DFT results

monoclinic hafnium oxide, complex formed by C at the O position and Zr at the Hf position, charge +1, spin 1/2, on the O site with 3 Hf at a mean 2.08 Å, about C1 symmetry, nucleus: Hf with 6 O at 2.07 to 2.25 Å and 1 C at 2.21 Å, 2.21 Å from the atom with the most spin by PBEsol on HSE06 geometries (remark: the isotropic part lacks core polarization) => isotropic hyperfine coupling constant of ¹⁷⁷Hf -9.27 MHz, ¹⁷⁷Hf anisotropic hyperfine parameter b (A∥ = a + 2b) 1.76 MHz